{"compound": "NaSnN", "space_group": "P63mc", "method": "HSE06 hybrid DFT", "computed smallest direct gap [eV]": 2.267}